Computed values

At the ωB97M-V//ωB97X-D3(BJ) level, the gas-phase oxidative addition Ru(CH3)Cp(CO) + CH4 → RuH(CH3)2Cp(CO) (remark: this method missed its lab check on transition metals' reaction enthalpies; a species has a lower, rearranged form; the path may end in a higher isomer of the product) shows a ΔH of reaction at 298 K of 4.9 kJ mol⁻¹, a reaction Gibbs energy ΔrG at 100 °C and 1 bar of 63.9 kJ mol⁻¹, a reaction Gibbs energy ΔrG at 200 °C and 1 bar of 79.5 kJ mol⁻¹, a reaction Gibbs energy ΔrG at 300 °C and 1 bar of 94.8 kJ mol⁻¹ and a reaction Gibbs energy ΔrG at 400 °C and 1 bar of 109.9 kJ mol⁻¹. At the r2SCAN level, a Ga atom (with a share of the trapped electrons; neighbours O at 1.82 and 1.89 Å; nearest metal Ga at 2.43 Å; 1.2 Å from the defect) at an O vacancy (charge 0; the missing O was bonded to 2 Ga and 1 Zn; nearest metals Ga at 1.2 Å, Ga at 1.7 Å, Zn at 2.7 Å, Ga at 3.1 Å and Zn at 3.3 Å) in amorphous gallium-zinc oxide (1:1 Ga:Zn) (remark: a learned potential made the glass) shows a s-electron gain inside the atomic sphere vs. the same atom with no defect of 0.20. According to HSE06, the Se_N substitutional at a three-Ga-backed N dangling-bond site near a SiO2/polar-face GaN interface (distance from interface 2 1.1 Å, within GaN, (000-1) N-face in contact with SiO2) (remark: one site in one model; this method missed its lab check) has a Fermi contact coupling of 77Se at the atom carrying the most spin, charge state +1 of 937.0 MHz. According to PBE0-D3(BJ)//ωB97X-D3(BJ), the gas-phase addition CrO2Cl2 + NH3 → Cr(NH2O)(OH)Cl2 (remark: not checked against measurements; spin-contaminated; part of the path wasn't followed, so the barrier may be higher; one step's saddle wasn't found in DFT) has an enthalpy of the singlet transition state for step 1 of 2 relative to the separated reactants at 298 K of 76.3 kJ mol⁻¹. According to PBEsol ΔSCF on r2SCAN+rVV10 geometries, a C atom (in C8H8O2Ru; bonded to H, 2 C and Ru; C-C 1.43 to 1.51 Å, C-Ru 2.23 Å; one of 2 alike) of the adsorbed product of the step Ru(chd)(CO)3 → Ru(chd)(CO)2* + CO (chd = 1,3-cyclohexadiene) on β-Si3N4(0001) surface with 6.0 NH2 and 6.0 NH groups per nm² (at a coverage of 0.67/nm²) (remark: not checked against measurements; the product may have lower forms) has a core-level C 1s binding-energy shift (relative to C bonded to H, 2 C and Ru in gaseous Ru(chd)(CO)3, C-C 1.43 to 1.51 Å, C-Ru 2.22 Å) of -2.18 eV. At the optB88-vdW//rev-vdW-DF2 level, SiH3SiH2SiH2/IrSi(011) (b < a < c setting, Si-terminated) with 7.6 Si/nm² preadsorbed (slab cell with a surface area of 1.57 nm²) (remark: the same calculation in rev-vdW-DF2 missed its lab check on clean surfaces; an adsorbate has partly split; an adsorbed state may be short-lived) shows a change in adsorbate binding energy from the clean surface (positive = weakened, negative = strengthened) of 1.03 eV. According to LC-ωPBE-D3(BJ)/SMD//B3LYP-D4, the aqueous cleavage of the Si-Si bond of SiH(OSiH3)2-SiH3 (a cluster model of silicon's native oxide) by water (helped by NH3) (associative pathway, 3 additional explicit waters, etchant concentration 1 mol/L) (remark: this method missed its lab check; in ωB97M-V/SMD it lies below a neighboring minimum, so is no barrier from that side) has a Gibbs free energy of TS3 (H transfer) relative to the separated reactants at 25 °C of 27.1 kJ mol⁻¹. At the HSE06 level, Mo on Si's site in 4H-SiC [P63mc] (4H polytype, charge -1, spin 3/2, on the quasi-cubic site of Si, about Cs symmetry, nucleus: C with 3 Si at 1.85 Å and 1 Mo at 2.09 Å, 2.09 Å from the atom with the most spin) shows an isotropic ¹³C hyperfine coupling constant of -11.7 MHz, a b(¹³C) (where A∥ = a + 2b) of 0.57 MHz, a spin density integrated over the atom's Voronoi cell of 0.060 electrons, a PAW-sphere s spin population of the atom of -0.005 electrons and a p-orbital spin population in the atom's PAW sphere of -0.013 electrons. According to ωB97M-V//r2SCAN+rVV10, the reaction Ni(hfac)* + F* + Hhfac(g) → Ni(hfac)2* + HF(g) at a top Ni atom (originally bonded to 5 F) on (110) surface of NiF2 (1.20 nm² slab cell) (remark: not checked against measurements; crowded by its periodic images) has an energy of reaction for ligand uptake of 0.30 eV. According to PBEsol ΔSCF on r2SCAN+rVV10 geometries, an F atom (bonded to As of the surface) of reacted SF6 (split into F3S (with no bond to the surface), F (on In), F (on As) and F (on Ga)) on bare (110) face of In0.5Ga0.5As (at a coverage of 0.69/nm²) (remark: its lab check passed, but had no case like this; the alloy is an ordered stand-in; other products may be lower) has a binding energy Eb of the fluorine 1s level with respect to the vacuum level of the surface without adsorbates (calibrated to one measured line) of 689.22 eV. At the RPBE at r2SCAN's lattice level, the scandium-boron pair (Sc_{Ga}–B_{Ga}) in gallium nitride (charge +1, Cs symmetry, local vibrational mode: the 3rd highest of 8, mostly of atoms other than the defect's B) shows a harmonic vibrational frequency of 826 cm⁻¹. According to r2SCAN+rVV10, non-polar orthorhombic (Pbcn) HfO2 with La on 12.5% of the cation sites and compensating vacancies on 3.12% of the O sites, with the dopants filling adjacent cation planes in turn, normal to the polar phase's c axis (no applied stress or strain, modeled with a Hf28La4O62 cell) (remark: not checked against measurements; the polar phase is strongly distorted) has an energy relative to the polar orthorhombic Pca2_1 phase of 75.4 meV per formula unit. According to r2SCAN, an O atom (bonded to 3 Ga; 2.50 Å from the defect) at interstitial H (charge -1; as H on metal; nearest metals Zn at 1.6 Å, Ga at 1.8 Å, Ga at 2.4 Å, Ga at 2.8 Å and Ga at 2.9 Å) in In-Ga-Zn oxide (amorphous, 1:4:1 metal atomic ratio) (remark: such values missed their lab check; a learned potential made the glass; usually not the lowest form at this charge; includes a lasting rearrangement of the glass) has a ¹⁷O quadrupolar coupling constant C_Q of 4.94 MHz and a η (EFG) of 0.54. According to DD-RSH-CAM, palladium substituting for aluminum in cubic InAl3P4 [P-43m] (alloy with an ordered atomic arrangement) has a zero-phonon transition energy for electron capture by the q = 0 defect of 1.48 eV, a Franck-Condon shift dFC for capture of an electron by a center of charge 0 of 0.23 eV, a mean energy of the phonons coupled to electron capture by a center of charge 0 of 34 meV, a lower bound on the Huang–Rhys factor S for electron capture in charge state 0 of 6.9, a classical barrier height Eb for radiationless electron capture at defect charge 0 of 1.68 eV and a luminescence band maximum for radiative capture of an electron by the defect with charge 0 of 1.25 eV. At the r2SCAN level, an O atom (bonded to 1 In and 2 Ga; 3.36 Å from the defect) at an O vacancy with two H 4.2 and 7.2 Å away (charge +2; as one H on metal and a hydroxyl; the missing O was bonded to 3 Ga; the metals nearest to the vacant site are Ga at 1.9 Å, Ga at 2.2 Å, Ga at 2.3 Å, Ga at 3.0 Å and Ga at 3.0 Å) in amorphous indium-gallium oxide (1:5 In:Ga) (remark: not checked against measurements; a learned potential made the glass; without the cell's charged background, about 0.2 eV higher per unit of positive charge; with the core hole its sign may differ) shows an O 1s BE shift (initial state only) vs. mean O BE of the defect-free film of -0.09 eV and an initial-state O 1s core-level binding energy shift relative to the same atom in the defect-free structure of -0.28 eV. According to harmonic transition-state theory on rev-vdW-DF2, WOCl4* → WOCl3* + Cl* on Si-terminated tetragonal WSi2(112) with 6.4 Cl/nm² preadsorbed (slab cell with a surface area of 1.24 nm²) (remark: this method missed its lab check on clean surfaces' barriers; the surface itself rearranges; the layer has a lower arrangement that the search missed; may include a further rebuilding of the surface; only an estimate, as no saddle converged; may be too fast, as any rise to the separated fragments isn't counted) has a log10 of the forward rate constant in s⁻¹ at 200 °C of 5.6, a log10 of the forward rate constant in s⁻¹ at 300 °C of 6.8 and a log10 of the forward rate constant in s⁻¹ at 400 °C of 7.8. According to LAK on r2SCAN geometries, a Ga atom (bonded to 4 O; 3.43 Å from the defect) at interstitial H (charge -1; as a hydroxyl; nearest metals Ga at 2.5 Å, Zn at 2.5 Å, Ga at 2.6 Å, Ga at 2.7 Å and Ga at 2.9 Å) in amorphous Ga-Zn oxide (Ga:Zn = 5:1) (remark: such values missed their lab check; a learned potential made the glass; metals trap two of the electrons) has a ⁷¹Ga quadrupole coupling C_Q (eQV_zz/h) of -8.8 MHz. According to r2SCAN+rVV10, SiMe3(NMe2) adsorbed on Ge(111), with one Cl on each top Ge atom (adsorbed as the whole molecule, 0.80 per square nanometre) (remark: not checked against measurements) has an energy of adsorption, negative when adsorption is favorable of -0.50 eV. At the RPBE ΔSCF on r2SCAN+rVV10 geometries level, a Hf atom (bonded to 4 F, and to 3 N of the surface) of intact adsorbed HfF4 on (111) face of TiN with NH filling all positions of the missing next nitrogen layer (at a coverage of 1.08/nm²) (remark: not checked against measurements; an idealized termination; less sure for a transition metal in a compound) shows a XPS chemical shift of Hf 4f7/2 vs. Hf bonded to 4 F in HfF4(g) (adsorbate-free surface work function added) of -6.32 eV. According to HSE06 on r2SCAN geometries, an O atom (bonded to 1 In and 4 Zn at 1.96 to 2.31 Å) in In-Ga-Zn oxide (amorphous, 2:1:3 metal atomic ratio) (defect-free, melt-quenched sample 6) (remark: such values missed their lab check; a learned potential made the glass; the sign means little, as η is near 1) has a ¹⁷O quadrupolar coupling constant C_Q of -1.51 MHz. According to RPBE//rev-vdW-DF2, the surface reaction H2O2(ads) → OOH(ads) + H(ads) on Cp-covered Rh(111) (1.9 Cp nm⁻²) (slab cell with a surface area of 1.57 nm²) (remark: any barrier to entering the layer is left out; a reactant or product has no intact minimum; further bonds break past the saddle) has an energy of the activated complex relative to the reactant in the gas phase of 0.56 eV. According to TASK, interstitial H near the interface of HfO2/SiO2 on Si0.5Ge0.5(001) strained to Si (1.3 Å into the amorphous SiO2 from interface 1, the upper (001) face of Si0.5Ge0.5 against SiO2, bonded to 1 Si at charge +1, bonded to 1 Si at charge -1) (remark: one site in one model; shallow levels aren't counted) has a stable charge state across the Si0.5Ge0.5 band gap of -1 e. According to rev-vdW-DF2, the band of the Si-O stretch of OH bonded to Si (mixed with the motion of the slab's own bonds; the 3rd highest in wavenumber of 3 such; one mode per cell) at the reacting site after the step O-H* + HfCl4 → O-HfCl3* + HCl on OH-terminated amorphous SiO2 (4.1 OH nm⁻²) (1.5 nm² per periodic cell) (remark: not checked against measurements; one small patch, and a learned potential made the glass; the product may have lower forms) has an absolute IR intensity A per cell (E-field perpendicular to the surface) of 4.2 km/mol. According to r2SCAN + T-matrix, lead substituting for gallium in monoclinic gallium oxide (octahedral Ga site, +1 charge state) (remark: not checked against measurements; the defect's scattering is probably a little low; a charged defect's resonance can depend on the cell's size) has a lowest phonon scattering resonance frequency (sharp or broad) from phase-shift analysis of 2.3 THz.